{"compound": "WH₂F₂⁻ formation by electron attachment to gas-phase WH₂F₃ with loss of a neutral fluorine atom", "method": "ωB97M-V//ωB97X-D3(BJ)", "remark": "not checked against measurements; a ground state's spin is unsure", "thermochemical threshold at 0 K [eV]": 3.78}
{"compound": "the gas-phase dissociative ionization e⁻ + SiF(NHMe) → SiF + NHMe⁺ (rearranged) + 2 e⁻", "method": "PBE0-D3(BJ)//ωB97X-D3(BJ)", "remark": "not checked against measurements", "thermochemical threshold at 0 K [eV]": 10.35}
{"compound": "dissociative electron ionisation of an isolated SeOBr molecule into SeO⁺, atomic bromine and 2 outgoing electrons", "method": "r2SCAN-D4//ωB97X-D3(BJ)", "remark": "not checked against measurements", "thermochemical threshold at 0 K [eV]": 12.14}
{"compound": "gas-phase dissociative ionization e⁻ + AlMe2(NiPr2) → AlMe(NiPr2)⁺ + CH3 + 2 e⁻", "method": "r2SCAN-D4//ωB97X-D3(BJ)", "remark": "not checked against measurements", "thermochemical threshold at 0 K [eV]": 8.83}
{"compound": "gas-phase dissociative ionization e⁻ + AlH2(OSiMe3) → AlH2⁺ + OSiMe3 + 2 e⁻", "method": "PBE0-D3(BJ)//ωB97X-D3(BJ)", "remark": "not checked against measurements", "thermochemical threshold at 0 K [eV]": 12.73}
{"compound": "gas-phase dissociative ionization e⁻ + SnHEt → SnEt + H⁺ + 2 e⁻", "method": "r2SCAN-D4//ωB97X-D3(BJ)", "remark": "not checked against measurements", "thermochemical threshold at 0 K [eV]": 16.15}
{"compound": "the gas-phase ion-pair formation e⁻ + ZnMe(tBu) → Zn(tBu)⁺ + CH3⁻ + e⁻", "method": "ωB97M-V//ωB97X-D3(BJ)", "remark": "not checked against measurements", "thermochemical threshold at 0 K [eV]": 9.53}
{"compound": "process SnF₂(NH₂)₂(g) + e⁻ → SnF(NH₂)₂(g) + F⁺(g) + 2e⁻", "method": "r2SCAN-D4//ωB97X-D3(BJ)", "remark": "not checked against measurements", "thermochemical threshold at 0 K [eV]": 22.24}
{"compound": "gas-phase dissociative ionization e⁻ + SnMe3(dmp) → SnMe3⁺ + dmp + 2 e⁻", "system": "dmp: 3-dimethylaminopropyl", "method": "r2SCAN-D4//ωB97X-D3(BJ)", "remark": "not checked against measurements", "thermochemical threshold at 0 K [eV]": 9.00}
{"compound": "electron ionization of gaseous CF₃CHFCHF₂ with neutral loss of CHF₂CHF to leave CF₃⁺ and 2 free electrons", "system": "parent molecule: 1,1,1,2,3,3-hexafluoropropane", "method": "PBE0-D3(BJ)//ωB97X-D3(BJ)", "thermochemical threshold at 0 K [eV]": 12.87}
{"compound": "the gas-phase dissociative electron attachment e⁻ + AlHEt → AlH + C2H5⁻", "method": "PBE0-D3(BJ)//ωB97X-D3(BJ)", "remark": "not checked against measurements", "thermochemical threshold at 0 K [eV]": 2.19}
{"compound": "the gas-phase dissociative ionization e⁻ + Si(NMe2)(OMe) → Si(OMe)⁺ + NMe2 + 2 e⁻", "method": "ωB97M-V//ωB97X-D3(BJ)", "remark": "not checked against measurements", "thermochemical threshold at 0 K [eV]": 10.03}
{"compound": "dissociative electron ionisation of an isolated C₃F₆ molecule into CF₂CFCF₂⁺, atomic fluorine and 2 outgoing electrons", "system": "parent molecule: hexafluoropropene", "method": "CCSD(T)//ωB97X-D3(BJ)", "thermochemical threshold at 0 K [eV]": 12.96}
{"compound": "gas-phase ion-pair formation e⁻ + Co(allyl)(CO) → Co(allyl)⁻ + CO⁺ + e⁻", "method": "ωB97M-V//ωB97X-D3(BJ)", "remark": "not checked against measurements; the double hybrid and the other functionals disagree; a ground state's spin is unsure", "thermochemical threshold at 0 K [eV]": 15.25}
{"compound": "Ge(OAc)⁺ + OAc + 2e⁻ channel in electron ionization of gas-phase Ge(OAc)₂", "method": "ωB97M-V//ωB97X-D3(BJ)", "remark": "not checked against measurements", "thermochemical threshold at 0 K [eV]": 10.94}
{"compound": "gas-phase dissociative electron attachment e⁻ + Et2O → CH3CHOCH2CH3⁻ + H", "system": "parent molecule: diethyl ether", "method": "PBE0-D3(BJ)//ωB97X-D3(BJ)", "remark": "not checked against measurements", "thermochemical threshold at 0 K [eV]": 4.20}
{"compound": "dissociative electron capture by gaseous MoHF₅ to give MoHF₄ + F⁻", "method": "ωB97M-V//ωB97X-D3(BJ)", "remark": "not checked against measurements", "thermochemical threshold at 0 K [eV]": -0.07}
{"compound": "the gas-phase ion-pair formation e⁻ + TeCl(NCO) → TeCl⁺ + NCO⁻ + e⁻", "method": "PBE0-D3(BJ)//ωB97X-D3(BJ)", "remark": "not checked against measurements", "thermochemical threshold at 0 K [eV]": 7.91}
{"compound": "gas-phase dissociative ionization e⁻ + Hf(OMe) → Hf + OCH3⁺ (rearranged) + 2 e⁻", "method": "CCSD(T)//ωB97X-D3(BJ)", "remark": "not checked against measurements; an atom's spin-orbit lowering may be too small", "thermochemical threshold at 0 K [eV]": 12.47}
{"compound": "gas-phase ion-pair formation e⁻ + GaH2(NEt2) → GaH2⁻ + NEt2⁺ (rearranged) + e⁻", "method": "r2SCAN-D4//ωB97X-D3(BJ)", "remark": "not checked against measurements", "thermochemical threshold at 0 K [eV]": 7.32}
{"compound": "the gas-phase dissociative electron attachment e⁻ + RuCpCl(CO) → RuCpCl⁻ + CO", "method": "PBE0-D3(BJ)//ωB97X-D3(BJ)", "remark": "not checked against measurements; a ground state's spin is unsure", "thermochemical threshold at 0 K [eV]": 0.86}
{"compound": "dissociative electron ionisation of an isolated RuBr(CO)₂ molecule into Ru(CO)₂⁺, atomic bromine and 2 outgoing electrons", "method": "CCSD(T)//ωB97X-D3(BJ)", "remark": "not checked against measurements", "thermochemical threshold at 0 K [eV]": 10.94}
{"compound": "gas-phase dissociative ionization e⁻ + Nb(NtBu)(NEt2) → Nb(NEt2)⁺ (rearranged) + NtBu + 2 e⁻", "method": "ωB97M-V//ωB97X-D3(BJ)", "remark": "not checked against measurements; a ground state's spin is unsure", "thermochemical threshold at 0 K [eV]": 10.62}
{"compound": "gas-phase dissociative electron attachment e⁻ + Ga(SMe)3 → Ga(SMe)2⁻ + SMe", "method": "PBE0-D3(BJ)//ωB97X-D3(BJ)", "remark": "not checked against measurements", "thermochemical threshold at 0 K [eV]": 1.13}
{"compound": "the gas-phase dissociative electron attachment e⁻ + GaCl(NMe2)2 → GaCl(NMe2) + NMe2⁻", "method": "B2GP-PLYP-D3(BJ)//ωB97X-D3(BJ)", "remark": "not checked against measurements", "thermochemical threshold at 0 K [eV]": 2.70}
{"compound": "dissociative electron capture by gaseous SiHFI to give SiFI + H⁻", "method": "PBE0-D3(BJ)//ωB97X-D3(BJ)", "remark": "not checked against measurements", "thermochemical threshold at 0 K [eV]": 1.43}
{"compound": "RuCl₂⁻ formation by electron attachment to gas-phase RuCl₃ with loss of a neutral chlorine atom", "method": "CCSD(T)//ωB97X-D3(BJ)", "remark": "not checked against measurements", "thermochemical threshold at 0 K [eV]": -0.32}
{"compound": "reaction Ni(NH₂)(g) + e⁻ → Ni⁻(g) + NH₂(g)", "method": "CCSD(T)//ωB97X-D3(BJ)", "remark": "not checked against measurements; spin-contaminated", "thermochemical threshold at 0 K [eV]": 1.70}
{"compound": "electron ionization of gaseous TaF(OH) with neutral loss of TaF to leave OH⁺ and 2 free electrons", "method": "CCSD(T)//ωB97X-D3(BJ)", "remark": "not checked against measurements; a ground state's spin is unsure; spin-contaminated", "thermochemical threshold at 0 K [eV]": 18.32}
{"compound": "dissociative electron capture by gaseous (COF)₂ to give CFCFO + O⁻", "system": "parent molecule: oxalyl fluoride", "method": "ωB97M-V//ωB97X-D3(BJ)", "remark": "not checked against measurements; a ground state's spin is unsure", "thermochemical threshold at 0 K [eV]": 6.21}
{"compound": "gas-phase dissociative ionization e⁻ + PdCp(allyl) → PdCp + allyl⁺ + 2 e⁻", "method": "r2SCAN-D4//ωB97X-D3(BJ)", "remark": "not checked against measurements; a structure keeps a stray imaginary mode", "thermochemical threshold at 0 K [eV]": 11.41}
{"compound": "process ScOCl(g) + e⁻ → ScO(g) + Cl⁺(g) + 2e⁻", "method": "ωB97M-V//ωB97X-D3(BJ)", "remark": "not checked against measurements", "thermochemical threshold at 0 K [eV]": 17.83}